Formula; Symmetry; Functional; Incompressibility [GPa]
Ti6MoW3Al2; I4mm, tetragonal; PET-OMat-S (machine-learned potential); 145